DFT results

Calculations on P6/mmm TaB2(0001) on Cmcm CaSO4(001) with r²SCAN+rVV10 (remark: this method failed a lab check: work of separation) yield a W_sep of 0.721 J/m^2.
With r²SCAN+rVV10, we obtain for I4/mmm WSi2(001) on Fm-3m Cu(100), fit 4 a W_sep of 3.36 J/m^2, a shortest distance across the interface of 2.23 angstrom and a contact potential difference Φ(film) − Φ(substrate) of 0.0513 eV.
With r²SCAN+rVV10, we obtain for a cubic NbN(100)/BaZnF4(010) junction (remark: this method failed a lab check: work of separation) a W_sep of 0.503 J/m^2.
Calculations on P63/mmc LiNbO2(0001) on Fm-3m K2Te(111) with r²SCAN+rVV10 yield a W_sep of 0.906 J/m^2, a shortest distance across the interface of 2.66 angstrom and an interface dipole Δ of 0.0961 eV.
Calculations on an AgGaS2(101)/InGaAs2(100) [zincblende (110)] junction, lattice match 2 with r²SCAN+rVV10 yield a W_sep of 0.631 J/m^2, a shortest distance across the interface of 2.30 angstrom and an interface dipole Δ of 0.744 eV.
With r²SCAN+rVV10, we obtain for a K3OI(110)/CuInSe2(110) junction, lattice match 2 a W_sep of 0.415 J/m^2, a shortest distance across the interface of 3.19 angstrom and an interface dipole Δ of -2.66 eV.
With r²SCAN+rVV10, we obtain for a Sr3BiN(110)/Cu2O(110) junction a W_sep of 2.11 J/m^2, a shortest distance across the interface of 1.80 angstrom and an interface dipole Δ of -1.75 eV.
With r²SCAN+rVV10, we obtain for a Cs2O(0001)/SnO2(101) junction a W_sep of 0.773 J/m^2, a shortest distance across the interface of 2.93 angstrom and an interface dipole Δ of -3.74 eV.
Calculations on Fm-3m Na2Te(110) on Pm-3m Ca3BiN(110) with r²SCAN+rVV10 yield a W_sep of 0.609 J/m^2, a shortest distance across the interface of 3.09 angstrom and an interface dipole Δ of 0.875 eV.
Calculations on a Pd(111)/TeO2(101) junction with r²SCAN+rVV10 (remark: this method failed a lab check: work of separation) yield a W_sep of 1.12 J/m^2.
Calculations on a Ca3SnO(110)/BAs(110) junction with r²SCAN+rVV10 yield a W_sep of 0.914 J/m^2, a shortest distance across the interface of 2.82 angstrom and an interface dipole Δ of -2.49 eV.
Calculations on a NiSi(001)/BaSe(100) junction with r²SCAN+rVV10 (remark: this method failed a lab check: work of separation) yield a W_sep of 0.892 J/m^2.
With r²SCAN+rVV10, we obtain for P4/nmm CaHCl(001) on Fm-3m Rb2S(110) a W_sep of 0.212 J/m^2, a shortest distance across the interface of 3.25 angstrom and an interface dipole Δ of 0.542 eV.
Calculations on a TiO2(112) [I41/amd]/MgAs4(100) junction with r²SCAN+rVV10 yield a W_sep of 0.533 J/m^2, a shortest distance across the interface of 1.97 angstrom and an interface dipole Δ of 0.754 eV.
With r²SCAN+rVV10, we obtain for a NaBr(100)/BaHfN2(001) junction a W_sep of 0.627 J/m^2, a shortest distance across the interface of 2.83 angstrom and an interface dipole Δ of 1.97 eV.
With r²SCAN+rVV10, we obtain for a rhombohedral GeTe(11-20)/polar orthorhombic ZrO2(110) junction a W_sep of 0.762 J/m^2, a shortest distance across the interface of 1.89 angstrom and an interface dipole Δ of 1.74 eV.
Calculations on a NiGe(101)/Fe(111) junction with r²SCAN+rVV10 yield a W_sep of 4.00 J/m^2, a shortest distance across the interface of 2.34 angstrom and a contact potential difference Φ(film) − Φ(substrate) of 0.865 eV.
With r²SCAN+rVV10, we obtain for an Al(100)/MgSiAs2(110) junction, lattice match 3 (remark: this method failed a lab check: work of separation) a W_sep of 1.10 J/m^2.
With r²SCAN+rVV10, we obtain for a Re(0001)/Sm2O2Se(01-11) junction (remark: this method failed a lab check: work of separation) a W_sep of 1.54 J/m^2.
With r²SCAN+rVV10, we obtain for a Re(0001)/BeSe(111)B junction, lattice match 2 (remark: this method failed a lab check: work of separation) a W_sep of 1.60 J/m^2.
With r²SCAN+rVV10, we obtain for a ZnTe(110)/Ca2ZnN2(001) junction a W_sep of 0.566 J/m^2, a shortest distance across the interface of 1.97 angstrom and an interface dipole Δ of 2.40 eV.
With r²SCAN+rVV10, we obtain for a CuInSe2(101)/Ag3AsSe3(11-20) junction a W_sep of 0.714 J/m^2, a shortest distance across the interface of 2.60 angstrom and an interface dipole Δ of 0.331 eV.
With r²SCAN+rVV10, we obtain for a MgF2(100)/Ba5Sb4(100) junction, lattice match 3 a W_sep of 0.769 J/m^2, a shortest distance across the interface of 2.60 angstrom and an interface dipole Δ of 0.235 eV.
With r²SCAN+rVV10, we obtain for P-3m1 TiTe2(0001) on Fm-3m KCl(100) (remark: this method failed a lab check: work of separation) a W_sep of 0.227 J/m^2.
With r²SCAN+rVV10, we obtain for Fm-3m Li2O(111) on F-43m BAs(111)A, fit 2 a W_sep of 1.72 J/m^2, a shortest distance across the interface of 1.56 angstrom and an interface dipole Δ of -4.08 eV.
Calculations on a BaO(100)/RbLaO2(10-14) junction with r²SCAN+rVV10 yield a W_sep of 1.07 J/m^2, a shortest distance across the interface of 2.52 angstrom and an interface dipole Δ of -0.0340 eV.
With r²SCAN+rVV10, we obtain for a Li(100)/Mg2SiO4(100) junction (remark: this method failed a lab check: work of separation) a W_sep of 1.23 J/m^2.
With r²SCAN+rVV10, we obtain for a Ca3SnO(110)/Rb2O(110) junction, lattice match 3 a W_sep of 1.09 J/m^2, a shortest distance across the interface of 2.17 angstrom and an interface dipole Δ of 1.51 eV.
With r²SCAN+rVV10, we obtain for a Ti2AlN(0001)/Cu(100) junction, lattice match 2 a W_sep of 4.46 J/m^2, a shortest distance across the interface of 2.51 angstrom and a contact potential difference Φ(film) − Φ(substrate) of 0.289 eV.
Calculations on a RbAu(110)/Pb3O4(100) junction with r²SCAN+rVV10 yield a W_sep of 0.610 J/m^2, a shortest distance across the interface of 2.88 angstrom and an interface dipole Δ of -1.67 eV.
With r²SCAN+rVV10, we obtain for a Bi2Te2S(0001)/BaTe2(100) junction a W_sep of 0.375 J/m^2, a shortest distance across the interface of 3.57 angstrom and an interface dipole Δ of 0.168 eV.
With r²SCAN+rVV10, we obtain for a TiS2(0001)/CaNb2O4(010) junction a W_sep of 1.51 J/m^2, a shortest distance across the interface of 2.72 angstrom and an interface dipole Δ of 3.46 eV.